## ordered SnS0.5Se0.5 in Pmn21, +0.5% axial strain in the [001] direction
vdW-DF-C09 results
electron effective mass m*: 0.17 m0

## Al2NiTi in I4/mmm, +4.5% axial strain in the [001] direction
DFT-PBE results
remark: doubtful
electronic density of states near the Fermi level (within about 0.2 eV): 0.930 states/eV per atom
E(ε) − E(0): 0.478 meV/atom
uniaxial stress (tension positive): 0.618 GPa

## HfMnNaF7 in Cmcm
PBE+U results
volume: 14.8 Å³ per atom

## Nb3ZrSi4 in Pmm2
DFT-PBEsol results
electronic density of states near the Fermi level (within about 0.2 eV): 0.485 states/eV per atom

## ordered W0.5Mo0.5O3 in Pmn21, biaxial ε_∥ = +2%, (010) plane
r2SCAN+rVV10 results
cell length a: 3.795 Å
unit cell dimension b: 13.41 Å
cell parameter along the c axis: 3.909 Å
density: 6.275 g/cm³
mean nearest-neighbour distance: 1.780 Å
minimum first-shell coordination distance d_min of O: 1.674 Å

## ordered Si0.25Ge1.75Mo in Pm, biaxial ε_∥ = +0.5%, (001) plane
DFT-PBE results
volume: 16.0 Å³ per atom

## GeSi7C8 in P3m1
rVV10 results
computed band gap: 2.12 eV

## HfSiC2 in P63mc, biaxial ε_∥ = +1%, (0001) plane
DFT (LDA) results
computed band gap: 0.97 eV